{"compound": "Ta2NbSi6", "space_group": "C222", "method": "GGA-PBE", "unit-cell edge length a [Å]": 4.807, "b [Å]": 8.329, "lattice parameter c [Å]": 6.600, "density ρ [g/cc]": 7.834, "mean distance to the closest neighbouring atom [Å]": 2.583, "minimum first-shell distance around Nb [Å]": 2.614}
{"compound": "Ti3Co3GeSi2", "space_group": "P-6", "method": "LDA", "unit-cell edge length a [Å]": 5.969, "lattice parameter c [Å]": 3.640, "density ρ [g/cc]": 6.640, "mean distance to the closest neighbouring atom [Å]": 2.377}
{"compound": "matlockite-type BiOCl", "system": "external pressure of 8 GPa", "method": "PBE+D3(BJ)", "unit-cell edge length a [Å]": 3.829, "lattice parameter c [Å]": 6.913, "density ρ [g/cc]": 8.534, "mean distance to the closest neighbouring atom [Å]": 2.523, "minimum first-shell distance around O [Å]": 2.294, "d_max from O to its first coordination shell [Å]": 2.294, "observed": "BiOCl (P4/nmm) at ambient pressure: density 7.7 g/cm³ (298 K); BiOCl (PbFCl type, P4/nmm) at ambient pressure: a = 3.891, c = 7.369 Å (299 K)"}
{"compound": "ordered WSe1.25Te0.75", "space_group": "P3m1, trigonal", "system": "biaxially strained by +0.75% in the (0001) plane", "method": "PBE+D3(BJ)", "unit-cell edge length a [Å]": 3.385, "lattice parameter c [Å]": 26.22, "density ρ [g/cc]": 9.655, "mean distance to the closest neighbouring atom [Å]": 2.592, "minimum first-shell distance around Se [Å]": 2.548, "d_max from Se to its first coordination shell [Å]": 2.558}
{"compound": "ordered Hg0.4Zn0.6S0.8Se0.2", "space_group": "Imm2, orthorhombic", "method": "GGA-PBEsol", "unit-cell edge length a [Å]": 3.938, "b [Å]": 3.959, "lattice parameter c [Å]": 28.44, "density ρ [g/cc]": 6.025, "mean distance to the closest neighbouring atom [Å]": 2.388, "minimum first-shell distance around S [Å]": 2.337}
{"compound": "β′-AgZn", "space_group": "Pm-3m", "method": "r²SCAN", "unit-cell edge length a [Å]": 3.142, "density ρ [g/cc]": 9.276, "mean distance to the closest neighbouring atom [Å]": 2.721, "minimum first-shell distance around Ag [Å]": 2.721, "d_max from Ag to its first coordination shell [Å]": 2.721, "observed": "a = 3.16 Å (β', CsCl type, 298 K)"}
{"compound": "ZrWMo2Se2Te6", "space_group": "Pm, monoclinic", "system": "external pressure of 2 GPa", "method": "rev-vdW-DF2", "unit-cell edge length a [Å]": 6.113, "b [Å]": 3.475, "lattice parameter c [Å]": 13.57, "density ρ [g/cc]": 8.010, "mean distance to the closest neighbouring atom [Å]": 2.663, "minimum first-shell distance around W [Å]": 2.567}
{"compound": "ThAu2", "space_group": "P6/mmm, hexagonal", "system": "external pressure of 3 GPa", "method": "r²SCAN", "unit-cell edge length a [Å]": 4.755, "lattice parameter c [Å]": 3.395, "density ρ [g/cc]": 15.64, "mean distance to the closest neighbouring atom [Å]": 2.906, "minimum first-shell distance around Au [Å]": 2.745, "d_max from Au to its first coordination shell [Å]": 2.745, "observed": "ThAu2 (AlB2 type, P6/mmm) at ambient pressure: a = 4.74, c = 3.402 Å"}
{"compound": "ScYGa2O6", "space_group": "R32, rhombohedral", "system": "external pressure of 4.5 GPa", "method": "GGA-PBEsol", "unit-cell edge length a [Å]": 5.325, "lattice parameter c [Å]": 12.68, "density ρ [g/cc]": 5.908, "mean distance to the closest neighbouring atom [Å]": 1.975, "Ga-site bond length averaged over the 6 nearest neighbours [Å]": 1.950}
{"compound": "ordered Sc0.8Al0.2N", "space_group": "C2/m, monoclinic", "system": "biaxially strained by +3% in the (010) plane", "method": "GGA-PBE", "unit-cell edge length a [Å]": 10.71, "b [Å]": 3.101, "lattice parameter c [Å]": 7.923, "density ρ [g/cc]": 3.998, "mean distance to the closest neighbouring atom [Å]": 2.207, "minimum first-shell distance around Al [Å]": 2.157}
{"compound": "In5AlN6", "space_group": "P-4m2, tetragonal", "method": "r²SCAN", "unit-cell edge length a [Å]": 3.453, "lattice parameter c [Å]": 14.74, "density ρ [g/cc]": 6.473, "mean distance to the closest neighbouring atom [Å]": 2.104, "minimum first-shell distance around N [Å]": 1.950, "d_max from N to its first coordination shell [Å]": 2.163}
{"compound": "ordered PbZr0.5Ti0.5O3", "space_group": "I4/m, tetragonal", "system": "biaxially strained by +1.5% in the (001) plane", "method": "GGA-PBEsol", "unit-cell edge length a [Å]": 5.737, "lattice parameter c [Å]": 8.027, "density ρ [g/cc]": 8.165, "mean distance to the closest neighbouring atom [Å]": 2.116, "minimum first-shell distance around Pb [Å]": 2.652, "d_max from Pb to its first coordination shell [Å]": 3.071}
{"compound": "Pb3Hg3S2Se4", "space_group": "P4mm", "method": "r²SCAN", "unit-cell edge length a [Å]": 4.223, "lattice parameter c [Å]": 17.42, "density ρ [g/cc]": 8.572, "mean distance to the closest neighbouring atom [Å]": 2.803}
{"compound": "PtNiGe2", "space_group": "Pmn21", "method": "GGA-PBEsol", "unit-cell edge length a [Å]": 3.598, "b [Å]": 5.510, "lattice parameter c [Å]": 5.960, "density ρ [g/cc]": 11.22, "mean distance to the closest neighbouring atom [Å]": 2.418, "minimum first-shell distance around Pt [Å]": 2.409}
{"compound": "MgCdZn4O6", "space_group": "Cm, monoclinic", "method": "r²SCAN", "unit-cell edge length a [Å]": 17.09, "b [Å]": 3.273, "lattice parameter c [Å]": 5.709, "density ρ [g/cc]": 5.453, "mean distance to the closest neighbouring atom [Å]": 1.980, "β angle of the conventional unit cell [degrees]": 109.5}
{"compound": "Ti2VCN2", "space_group": "C2/m", "system": "-1.5% biaxial strain in the (100) plane", "method": "GGA-PBEsol", "unit-cell edge length a [Å]": 5.170, "b [Å]": 8.735, "lattice parameter c [Å]": 5.061, "density ρ [g/cc]": 5.737, "mean distance to the closest neighbouring atom [Å]": 2.048, "minimum first-shell distance around Ti [Å]": 2.069}